{"compound": "Ni3InTe2", "space_group": "#139", "method": "r2SCAN", "bulk modulus B_0 [GPa]": 83}